DFT results

Calculations on La2Al2Pb3Ge (P3m1) (+0.8% uniaxial strain along [11-20]) with DFT-HSE06 yield a computed band gap of 0.00 eV.